Calculations on a W-for-Rh substitution in orthorhombic rhodium monosilicide (Pnma, #62) with r²SCAN yield a relaxation volume in a 192-site supercell of 3.6 Å³, a shortest defect–Si distance of 2.48 Å, an off-centre displacement of the W defect atom from its site of 0.08 Å and a net atomic charge of the W defect atom from Bader analysis of 0.36 e. With r²SCAN, we obtain for Ru at an interstitial site in hexagonal lanthanum(III) oxide (in the lowest form on its migration path) (remark: not checked against measurements) a relaxation volume of the defect with charge +1, electron chemical potential at the VBM of 11.8 Å³ and a relaxation volume at charge +1, Fermi level at the bottom of the conduction band of 12.1 Å³. With HSE, we obtain for a defect pair of a Si-for-Hf substitution and interstitial O in m-hafnium dioxide (in its lowest form at each charge) (remark: not checked against measurements) a relaxation volume of the defect with charge -2, electron chemical potential at the VBM of -2.3 Å³, a relaxation volume at charge -2, Fermi level at the bottom of the conduction band of -2.4 Å³, a strain derivative of the defect formation energy, dE_f/dε, for biaxial tension in the (001) plane, q = -2, EF at the VBM of 16 meV/% and a rate of change of formation energy with axial tensile strain, stress applied along [100] only, charge -2, electron chemical potential at the valence band maximum of -23 meV/%. Calculations on vanadium at an interstitial site in c-elemental silicon (in its lowest form at each charge) with HSE (remark: the spin is unsure) yield a relaxation volume of the defect with charge +1, electron chemical potential at the VBM of 7.3 Å³, a relaxation volume at charge +1, Fermi level at the bottom of the conduction band of 4.5 Å³, a strain derivative of the defect formation energy, dE_f/dε, for biaxial tension in the (001) plane, q = +1, EF at the VBM of -56 meV/% and a rate of change of formation energy with axial tensile strain, stress applied along [110] only, charge +1, electron chemical potential at the valence band maximum of -26 meV/%. With RPBE, we obtain for Ge at a substitutional site in hcp ruthenium metal (P6_3/mmc, #194) (remark: the same calculation in PBEsol missed its lab check) a relaxation volume ΔV_rel of 1.1 Å³, a slope of the defect formation energy versus biaxial strain in the (001) plane (tensile positive) of -5 meV/% and a ∂E_form/∂ε for [100] uniaxial loading with free lateral relaxation, tensile strain positive of -2 meV/%. With HSE, we obtain for Mn at an interstitial site in zinc-blende Si0.5Ge0.5 (an ordered alloy, in its lowest form at each charge) (remark: the spin is unsure; not checked against measurements) a relaxation volume in charge state 0 of 5.9 Å³, a rate of change of formation energy with (001) in-plane biaxial tensile strain at charge 0 of -40 meV/%, a strain derivative of the defect formation energy for uniaxial stress along [110] (tensile strain positive), charge state 0, minimum over defect orientations of -28 meV/% and a dE_f/dε for uniaxial stress ∥ [110] (ε > 0 in tension, q = 0, max. over orientations) of -11 meV/%. With r²SCAN, we obtain for I at an interstitial site in tetragonal copper dialuminide (I4/mcm, #140) (another low site, I takes a site of Al and pushes that atom out, I next to 4 Cu and 12 Al, host Al displaced off the lattice sites, 0.18 Å from the nearest ideal Al site) (remark: rough, from a coarse k-mesh) a relaxation volume ΔV_rel of 42.6 Å³. With DD-r2SCAN, we obtain for a Rh-for-Si substitution in beta-trisilicon tetranitride (in its lowest form at each charge) (remark: not checked against measurements) a relaxation volume in charge state 0 of 5.9 Å³. Calculations on a Tc-for-Ga substitution in monoclinic indium gallium zinc oxide (P2/m, #10) (with its cations ordered, in its lowest form at each charge) with DD-r2SCAN (remark: not checked against measurements) yield a relaxation volume of the defect with charge +1, electron chemical potential at the VBM of 7.4 Å³ and a relaxation volume at charge +1, Fermi level at the bottom of the conduction band of 11.1 Å³. With GGA-PBEsol, we obtain for B at an interstitial site in theta-tantalum mononitride (in the lowest form on its migration path) (remark: a rival form or path lies close; not checked against measurements) a relaxation volume ΔV_rel of 10.3 Å³. With r²SCAN, we obtain for N substituting for Co in an off-center position in cubic cobalt monosilicide (P2_13, #198) a relaxation volume in a 216-site supercell of 3.1 Å³, a shortest defect–Si distance of 1.74 Å, an off-centre displacement of the N defect atom from its site of 1.10 Å and a net atomic charge of the N defect atom from Bader analysis of -2.20 e. Calculations on bismuth replacing arsenic at the intrinsic stacking fault on the (111) plane in cubic indium(III) arsenide (F-43m, #216) (charge 0) with r2SCAN (VASP) yield a relaxation volume Ω_rel in the bulk-like region distant from the fault of 16.5 Å³. Calculations on Al on Ge's site in α-quartz GeO2 (P3121) (in its lowest form at each charge) with HSEsol (remark: not checked against measurements) yield a relaxation volume of the defect with charge -1, electron chemical potential at the VBM of 3.8 Å³, a relaxation volume at charge -1, Fermi level at the bottom of the conduction band of -3.3 Å³, a strain derivative of the defect formation energy, dE_f/dε, for biaxial tension in the (001) plane, q = -1, EF at the VBM of -26 meV/%, a minimum ∂E_form/∂ε over orientations, uniaxial tension along [100] with lateral relaxation, charge state -1, Fermi level at Ev of -13 meV/% and an upper limit over orientations of the formation energy vs. tensile strain slope, uniaxial stress along [100], charge -1, Fermi energy at the valence band edge of -2 meV/%. With DD-r2SCAN, we obtain for a defect pair of a N-for-O substitution and H at an interstitial site in monoclinic zirconium oxide (in its lowest form at each charge) (remark: not checked against measurements) a relaxation volume in charge state 0 of 0.3 Å³, a rate of change of formation energy with (001) in-plane biaxial tensile strain at charge 0 of -93 meV/% and a strain coefficient of the formation energy for uniaxial stress along [100], tension positive, charge state q = 0 of 1 meV/%. Calculations on Cu at an interstitial site in wurtzite zinc(II) oxide (in the lowest form on its migration path) with r²SCAN (remark: a rival form or path lies close; not checked against measurements) yield a relaxation volume of the defect with charge +1, electron chemical potential at the VBM of 16.2 Å³ and a relaxation volume at charge +1, Fermi level at the bottom of the conduction band of 17.9 Å³. With r²SCAN, we obtain for off-center N on Al's site in RhAl (Pm-3m) a relaxation volume in a 216-site supercell of 0.9 Å³, a shortest defect–Al distance of 1.81 Å, an off-centre displacement of the N defect atom from its site of 1.44 Å and a net atomic charge of the N defect atom from Bader analysis of -1.38 e.